1. thermal ALD of Ru on Ru(0001) from Ru(CH2CHCH2)2(cod), then O2, then CH3OH, doses: 10 Pa for 2 s then 100 Pa for 10 s then 100 Pa for 10 s, with 5 s purges, cod: 1,5-cyclooctadiene: a mean-field microkinetic model on optB88-vdW//rev-vdW-DF2 (worse than guessing on published processes) (remark: this model missed its lab check; the model has no sink for the precursor's carbon, so any that stays limits growth; the window has gaps) ALD window lower temperature limit, 50–400 °C scan 200 °C
2. gamma-ZrH (space group P42/mmc), r²SCAN geometry: r²SCAN + spin-orbit coupling + Boltzmann transport with a constant relaxation time (remark: the same calculation in r2SCAN missed its lab check on Hall coefficients for a constant mean free path; the mean Hall coefficient's sign depends on the scattering that is assumed; so anisotropic that a polycrystal's value can lie far from the mean) low-field ordinary Hall constant at 295 K for a field applied along the a direction (positive if hole-like) -1.10 ×10⁻¹⁰ m³/C, low-field ordinary RH (295 K, H ∥ c) 0.352 ×10⁻¹⁰ m³/C, ordinary RH at 295 K (low-field limit, directional average, negative if electron-like) -0.613 ×10⁻¹⁰ m³/C
3. adlayer of IrCp on Ir(211), surface cell area 1.82 nm²: rev-vdW-DF2 (remark: not checked against measurements; lies above a mixture of thinner and denser layers in rev-vdW-DF2) mean formation energy per adsorbate at 3.8 per nm², against Ir(s), CH4(g) and H2(g) 4.91 eV
4. BuPO3H2 adsorbed on TiN(111), with a full layer of NH in the places of the next N, coverage 0.68 per nm², intact: r²SCAN+rVV10 (remark: an idealized termination) shortest O-H···N hydrogen bond length, from adsorbate H to acceptor N 2.01 angstrom, largest Δd(O-H) on adsorption 0.024 angstrom, largest Δd(P-O) on adsorption 0.012 angstrom